{"compound": "aqueous reaction H2O + H4O7Si4 (SMILES O[Si]12O[SiH]3O[SiH](O[SiH](O3)O1)O2) → H6O8Si4 (SMILES O[SiH]1O[SiH]2O[SiH](O1)O[Si](O)(O)O2)", "system": "undissociated molecules at 1 mol/L in pure water, no explicit solvent", "method": "ωB97M-V/C-PCM//B3LYP-D4", "remark": "checked against only a few measurements", "ΔG_rxn at 25 °C [kJ/mol]": -47.3}
{"compound": "solution-phase process Si(CH₃)₃(NHSi(NH₂)₃) + H₂O → Si(CH₃)₃(NH₂) + Si(OH)(NH₂)₃ (solvent: water)", "system": "undissociated molecules at 1 mol/L in pure water, no explicit solvent", "method": "LC-ωPBE-D3(BJ)/SMD//B3LYP-D4", "remark": "checked against only a few measurements", "ΔG_rxn at 25 °C [kJ/mol]": -37.1}
{"compound": "reaction of HF with In(OH)₂(PH₂)(H₂O) in water to give PH₃ and InF(OH)₂(H₂O)", "system": "undissociated molecules at 1 mol/L in pure water, no explicit solvent", "method": "LC-ωPBE-D3(BJ)/SMD//B3LYP-D4", "remark": "checked against only a few measurements; the continuum hydrates HF too weakly", "ΔG_rxn at 25 °C [kJ/mol]": -23.5}
{"compound": "reaction of Si(NH₂)(OSiH₃)₂(NHSiH₃) with H₂O in water to give SiH₃(NH₂) and Si(OH)(NH₂)(OSiH₃)₂", "system": "undissociated molecules at 1 mol/L in pure water, no explicit solvent", "method": "PBE0-D3(BJ)/SMD//B3LYP-D4", "remark": "checked against only a few measurements", "ΔG_rxn at 25 °C [kJ/mol]": -29.7}
{"compound": "reaction of H₂O with SiCl(OSiH₃)₃ in water to give HCl and Si(OH)(OSiH₃)₃", "system": "undissociated molecules at 1 mol/L in pure water, no explicit solvent", "method": "LC-ωPBE-D3(BJ)/SMD//B3LYP-D4", "remark": "checked against only a few measurements", "ΔG_rxn at 25 °C [kJ/mol]": -7.4}
{"compound": "the aqueous reaction HF + Si(OH)3(OSiF3) → SiF4 + Si(OH)4", "system": "undissociated molecules at 1 mol/L in pure water, no explicit solvent", "method": "LC-ωPBE-D3(BJ)/SMD//B3LYP-D4", "remark": "checked against only a few measurements; the continuum hydrates HF too weakly", "ΔG_rxn at 25 °C [kJ/mol]": -8.5}
{"compound": "reaction of HF with SiHF(GeH₃)₂ in water to give SiHF₂(GeH₃) and GeH₄", "system": "undissociated molecules at 1 mol/L in pure water, no explicit solvent", "method": "ωB97M-V/SMD//B3LYP-D4", "remark": "checked against only a few measurements; the continuum hydrates HF too weakly", "ΔG_rxn at 25 °C [kJ/mol]": -124.9, "change in electronic energy on reaction [kJ/mol]": -117.1}
{"compound": "reaction of CH₃C(O)OOH with SiH(OH)(AsH₂)(SiH₃) in water to give CH₃COOH and Si(OH)₂(AsH₂)(SiH₃)", "system": "undissociated molecules at 1 mol/L in pure water, no explicit solvent", "method": "DLPNO-CCSD(T)/CBS//B3LYP-D4 plus ωB97M-V/SMD solvation", "remark": "checked against only a few measurements", "ΔG_rxn at 25 °C [kJ/mol]": -447.4}
{"compound": "reaction producing In(OH)₂(NH₂)(H₂O) plus In(OH)₃(H₂O) from In(OH)₂(NHIn(OH)₂(H₂O))(H₂O) and H₂O in aqueous medium", "system": "undissociated molecules at 1 mol/L in pure water, no explicit solvent", "method": "r²SCAN-D4/SMD//B3LYP-D4", "remark": "checked against only a few measurements", "ΔG_rxn at 25 °C [kJ/mol]": -3.0}
{"compound": "solution reaction H₂O + Si(OH)₃(OGa(OH)₂(H₂O)) → Si(OH)₄ + Ga(OH)₃(H₂O) (solvent: water)", "system": "undissociated molecules at 1 mol/L in pure water, no explicit solvent", "method": "LC-ωPBE-D3(BJ)/SMD//B3LYP-D4", "remark": "checked against only a few measurements", "ΔG_rxn at 25 °C [kJ/mol]": 12.1}
{"compound": "aqueous reaction H8F2O5Si5 (SMILES F[Si]1(F)O[SiH2]O[SiH2]O[SiH2]O[SiH2]O1) + H2O → SiF2(OH)(OSiH2OSiH2OSiH2OSiH2OH)", "system": "undissociated molecules at 1 mol/L in pure water, no explicit solvent", "method": "DLPNO-CCSD(T)/CBS//B3LYP-D4 plus ωB97M-V/SMD solvation", "remark": "checked against only a few measurements", "ΔG_rxn at 25 °C [kJ/mol]": 27.0}
{"compound": "formation of Si(OH)₂(OSiH₃)(OP(O)(OH)₂) and SiH₃(OH) from H₃PO₄ and Si(OH)₂(OSiH₃)₂ in water", "system": "undissociated molecules at 1 mol/L in pure water, no explicit solvent", "method": "PBE0-D3(BJ)/SMD//B3LYP-D4", "remark": "checked against only a few measurements", "ΔG_rxn at 25 °C [kJ/mol]": 14.1}
{"compound": "aqueous reaction CH3COOH + Si(OH)3(OAl(OH)2(H2O)) → Al(OH)2(OC(O)(CH3))(H2O) + Si(OH)4", "system": "undissociated molecules at 1 mol/L in pure water, no explicit solvent", "method": "r²SCAN-D4/SMD//B3LYP-D4", "remark": "checked against only a few measurements", "ΔG_rxn at 25 °C [kJ/mol]": 4.8}
{"compound": "the aqueous reaction HF + SiF3(CH(SiH3)2) → SiF4 + SiH3(CH2SiH3)", "system": "undissociated molecules at 1 mol/L in pure water, no explicit solvent", "method": "ωB97M-V/C-PCM//B3LYP-D4", "remark": "checked against only a few measurements", "ΔG_rxn at 25 °C [kJ/mol]": -97.0}
{"compound": "reaction of CH₃C(O)OOH with Si(SiH₃)(OSiH₃)₃ in water to give CH₃COOH and Si(OSiH₃)₄", "system": "undissociated molecules at 1 mol/L in pure water, no explicit solvent", "method": "ωB97M-V/SMD//B3LYP-D4", "remark": "checked against only a few measurements", "ΔG_rxn at 25 °C [kJ/mol]": -548.8, "change in electronic energy on reaction [kJ/mol]": -555.7}
{"compound": "reaction of HCl with Si(OH)₃(OSiH₃) in water to give SiH₃(OH) and SiCl(OH)₃", "system": "undissociated molecules at 1 mol/L in pure water, no explicit solvent", "method": "DLPNO-CCSD(T)/CBS//B3LYP-D4 plus ωB97M-V/SMD solvation", "remark": "checked against only a few measurements", "ΔG_rxn at 25 °C [kJ/mol]": 17.4}
{"compound": "reaction of HF with SiF₂(CH₂SiH₃)₂ in water to give SiH₃(CH₃) and SiF₃(CH₂SiH₃)", "system": "undissociated molecules at 1 mol/L in pure water, no explicit solvent", "method": "r²SCAN-D4/SMD//B3LYP-D4", "remark": "checked against only a few measurements; the continuum hydrates HF too weakly", "ΔG_rxn at 25 °C [kJ/mol]": -127.4}
{"compound": "Si(NH₂)₃(NHSiH₃) + H₂SO₄ reaction leading to SiH₃(NH₂) + Si(NH₂)₃(OS(O)₂(OH)) in an aqueous medium", "system": "undissociated molecules at 1 mol/L in pure water, no explicit solvent", "method": "PBE0-D3(BJ)/SMD//B3LYP-D4", "remark": "checked against only a few measurements", "ΔG_rxn at 25 °C [kJ/mol]": -118.1}
{"compound": "solution reaction HF + Sn(OH)₃(OIn(OH)₂(H₂O)) → InF(OH)₂(H₂O) + Sn(OH)₄ (solvent: water)", "system": "undissociated molecules at 1 mol/L in pure water, no explicit solvent", "method": "PBE0-D3(BJ)/SMD//B3LYP-D4", "remark": "checked against only a few measurements; the continuum hydrates HF too weakly", "ΔG_rxn at 25 °C [kJ/mol]": -39.4}
{"compound": "reaction of HF with GeH(SiH₃)₃ in water to give GeHF(SiH₃)₂ and SiH₄", "system": "undissociated molecules at 1 mol/L in pure water, no explicit solvent", "method": "ωB97M-V/C-PCM//B3LYP-D4", "remark": "checked against only a few measurements", "ΔG_rxn at 25 °C [kJ/mol]": -24.1}
{"compound": "reaction of HF with SiF₃(NHSiH₃) in water to give SiF₄ and SiH₃(NH₂)", "system": "undissociated molecules at 1 mol/L in pure water, no explicit solvent", "method": "r²SCAN-D4/SMD//B3LYP-D4", "remark": "checked against only a few measurements; the continuum hydrates HF too weakly", "ΔG_rxn at 25 °C [kJ/mol]": -49.1}
{"compound": "aqueous reaction H2O + H16OSi10 (SMILES O[SiH]1[SiH]2[SiH2][SiH]3[SiH2][SiH]([SiH2]2)[SiH2][SiH]1[SiH2]3) → H18O2Si10 (SMILES O[SiH](O)[SiH]1[SiH2][SiH]2[SiH2][SiH2][SiH2][SiH]([SiH2]2)[SiH2]1)", "system": "undissociated molecules at 1 mol/L in pure water, no explicit solvent", "method": "ωB97M-V/C-PCM//B3LYP-D4", "remark": "checked against only a few measurements", "ΔG_rxn at 25 °C [kJ/mol]": -61.1}
{"compound": "aqueous reaction HF + H4O6Si2 (SMILES O[Si]1(O)O[Si](O)(O)O1) → Si(OH)3(OSiF(OH)2)", "system": "undissociated molecules at 1 mol/L in pure water, no explicit solvent", "method": "r²SCAN-D4/SMD//B3LYP-D4", "remark": "checked against only a few measurements; the continuum hydrates HF too weakly", "ΔG_rxn at 25 °C [kJ/mol]": -116.9}
{"compound": "reaction of Si(CH₃)₃(OSiH₃) with H₂O in water to give Si(OH)(CH₃)₃ and SiH₃(OH)", "system": "undissociated molecules at 1 mol/L in pure water, no explicit solvent", "method": "r²SCAN-D4/SMD//B3LYP-D4", "remark": "checked against only a few measurements", "ΔG_rxn at 25 °C [kJ/mol]": 7.4}
{"compound": "reaction of H₂O₂ with GeH₂(OH)(GeH₃) in water to give H₂O and GeH(OH)₂(GeH₃)", "system": "undissociated molecules at 1 mol/L in pure water, no explicit solvent", "method": "PBE0-D3(BJ)/SMD//B3LYP-D4", "remark": "checked against only a few measurements", "ΔG_rxn at 25 °C [kJ/mol]": -373.4}
{"compound": "reaction of CH₃C(O)OOH with GeH(OH)(SiH₃)₂ in water to give CH₃COOH and GeH(OH)(SiH₃)(OSiH₃)", "system": "undissociated molecules at 1 mol/L in pure water, no explicit solvent", "method": "LC-ωPBE-D3(BJ)/SMD//B3LYP-D4", "remark": "checked against only a few measurements", "ΔG_rxn at 25 °C [kJ/mol]": -445.3}
{"compound": "reaction of Si(OH)₃(NH₂) with H₂O in water to give NH₃ and Si(OH)₄", "system": "undissociated molecules at 1 mol/L in pure water, no explicit solvent", "method": "ωB97M-V/C-PCM//B3LYP-D4", "remark": "checked against only a few measurements", "ΔG_rxn at 25 °C [kJ/mol]": -50.0}
{"compound": "aqueous reaction HOOCCOOH + Sn(OH)2(CH3)(OSn(OH)2(CH3)) → Sn(OH)3(CH3) + Sn(OH)2(CH3)(OC(O)(C(O)(OH)))", "system": "undissociated molecules at 1 mol/L in pure water, no explicit solvent", "method": "r²SCAN-D4/SMD//B3LYP-D4", "remark": "checked against only a few measurements", "ΔG_rxn at 25 °C [kJ/mol]": -23.7}
{"compound": "the aqueous reaction HF + Si(OH)2(OSiH3)(CH2CH2CF3) → SiH3(OH) + SiF(OH)2(CH2CH2CF3)", "system": "undissociated molecules at 1 mol/L in pure water, no explicit solvent", "method": "ωB97M-V/C-PCM//B3LYP-D4", "remark": "checked against only a few measurements", "ΔG_rxn at 25 °C [kJ/mol]": -27.0}
{"compound": "the aqueous reaction Si(OH)2(CH3)(OSiH3) + H2SO4 → Si(OH)2(CH3)(OS(O)2(OH)) + SiH3(OH)", "system": "undissociated molecules at 1 mol/L in pure water, no explicit solvent", "method": "r²SCAN-D4/SMD//B3LYP-D4", "remark": "checked against only a few measurements", "ΔG_rxn at 25 °C [kJ/mol]": 9.6}
{"compound": "reaction of HCl with Ge(OH)₄ in water to give H₂O and GeCl(OH)₃", "system": "undissociated molecules at 1 mol/L in pure water, no explicit solvent", "method": "DLPNO-CCSD(T)/CBS//B3LYP-D4 plus ωB97M-V/SMD solvation", "remark": "checked against only a few measurements", "ΔG_rxn at 25 °C [kJ/mol]": -25.0}
{"compound": "aqueous reaction H2SO4 + Sn(OH)2(CH3)(OSn(OH)2(CH3)) → Sn(OH)3(CH3) + Sn(OH)2(CH3)(OS(O)2(OH))", "system": "undissociated molecules at 1 mol/L in pure water, no explicit solvent", "method": "ωB97M-V/SMD//B3LYP-D4", "remark": "checked against only a few measurements", "ΔG_rxn at 25 °C [kJ/mol]": -43.4, "change in electronic energy on reaction [kJ/mol]": -30.3}